rev-vdW-DF2 predicts that HfZrTiSe$_6$ (Cm) (+2% uniaxial strain along [100]) has a volume of 24.1 Å³/atom.
DFT (r2SCAN) predicts that Cs$_4$AuI$_2$Cl (P-1) (remark: doubtful) has a hole mass (harmonic mean over directions) of 3.412 m_e.
DFT (PBEsol) predicts that KInBr$_3$ (R-3) has an electron effective mass of 0.41 m_e.
SCAN gives Ge$_2$HgS$_2$Te (P-3m1) a density of states within about 0.2 eV of the Fermi level of 0.160 states/eV per atom.
DFT (r2SCAN) predicts that Ni$_3$AuZn (C2/c) has a volume of 12.3 Å³/atom.
DFT (r2SCAN) predicts that YCo$_2$Al$_2$ (I4/mmm) has an elastic constant C33 of 184.8 GPa, an elastic constant C44 of 40.71 GPa, a Poisson's ratio (Hill average) of 0.358, a longitudinal speed of sound in a polycrystal of 5.713 km/s, a transverse speed of sound in a polycrystal of 2.684 km/s and an elastic Debye temperature of 358.3 K.
DFT (PBEsol) predicts that Mg$_7$Se$_5$Te$_2$ (R3m) has a volume of 28.1 Å³/atom.
LDA (VWN) gives cubic Laves phase TaCo$_2$ a magnetic moment of 0.20 μB/atom.
AM05 gives Ca$_3$SeTe$_2$ (P-3m1) a formation energy of -1.74 eV/atom.
PET-OMat-S (machine-learned potential) gives USn (P4/mmm) (remark: doubtful: it relaxed to a cell whose proportions differ from the given one's by over 8%) a volume of 25.0 Å³/atom.
DFT (r2SCAN) predicts that TiNb$_2$Pt$_4$Al (R-3m) (on the lattice of TiNb2Ru4Al) has a mean distance to the nearest neighbour of 2.525 Å and a mean distance from the Pt site to its 8 nearest neighbours of 2.706 Å.
hybrid DFT (HSE06) gives AuGaS$_2$ (P4$_2$/m) a volume of 31.6 Å³/atom.
GFN1-xTB (tight binding) gives InGa$_2$Al$_2$P$_5$ (I-4m2) a bulk modulus of 71 GPa.
PET-MAD-S 1.6 (machine-learned potential) predicts that Ag$_5$HCl$_4$ (I4/mmm) has a formation energy of -0.41 eV/atom.
DFT (r2SCAN) predicts that MoAl$_2$SbO$_8$ (Cmmm) (remark: not the ground state) has a volume of 10.1 Å³/atom.
HSE06+D3(BJ) gives C$_5$H$_5$ClISb (P2$_1$/m) a calculated smallest direct gap of 1.997 eV.
B1WC predicts that FeOCl (P2/c) (on the lattice of FeOBr) (remark: doubtful) has a calculated band gap of 2.29 eV. In the lab, unstrained FeOCl (Pmmn) shows a band gap of 1.9 eV.
PET-OMat-S (machine-learned potential) predicts that Hf2Fe7 (C2/m) (+3.38% shear strain between [100] and [010]) has an energy relative to the unstrained cell of 2.513 meV/atom and a shear stress of 1.815 GPa.
TM gives rock salt CaO (-1.2% uniaxial strain along [110]) an energy relative to the unstrained cell of 1.468 meV/atom and a uniaxial stress, positive in tension of -2.441 GPa.
DFT (PBEsol) gives La$_2$Co$_3$RuGe$_4$ (P-4m2) a formation energy of -0.64 eV/atom.
SevenNet-0 (machine-learned potential) gives SrIrPd (Imma) a lowest optical phonon at the zone centre (negative if imaginary) of 58.86 cm⁻¹.
DFT (PBEsol) predicts that BaRu$_2$Ge$_2$ (Fddd) (-1.5% biaxial strain in the (010) plane) has a density of states within about 0.2 eV of the Fermi level of 0.287 states/eV per atom, an energy relative to the unstrained cell of 5.534 meV/atom and a mean in-plane stress, positive in tension of -2.803 GPa.
DFT (r2SCAN) gives Mg$_3$Pd$_4$Ga$_2$ (P-3m1) (-1.2% biaxial strain in the (0001) plane) a strain normal to the (0001) plane of 0.924 %.
rVV10 predicts that C$_5$H$_4$F$_2$OS$_2$ (C2/c) (remark: doubtful) has a hole mass (harmonic mean over directions) of 3.269 m_e.